Computed values

Calculations on the NiYC2 (010) surface [Amm2, orthorhombic] (film thickness 6.7 Å) with DFT-PBEsol yield a WF of 4.42 eV.
With PW91, we obtain for a free-standing 2D crystal of carbon (C) a WF of 4.42 eV.
With DFT-PBE, we obtain for the (001) surface of In2B [Pnnm] (5.7 Å film) a WF of 3.88 eV.
Calculations on the Co2BeSi (110) surface [Fm-3m, cubic] (film thickness 7.5 Å) with DFT-PBEsol yield a WF of 5.18 eV.
Calculations on a free-standing 2D crystal of AlGaO3 [R3m, rhombohedral] (N = 3 layers) with rev-vdW-DF2 (remark: doubtful) yield a WF of 8.56 eV.
With optB88-vdW, we obtain for a neutral W vacancy defect (VW) (site 2 of 2) in a sheet of W2NbS3Se3 (27-atom supercell) a WF of 5.76 eV.
With DFT-PBE, we obtain for the (001) facet of calcium carbide (CaC2) [Cmcm, orthorhombic] (film thickness 4.8 Å) a WF of 2.43 eV.
With DFT-PBEsol, we obtain for Cl incorporated on the C sublattice (ClC) in a sheet of YCI (12.5% Cl doping) a WF of 4.55 eV.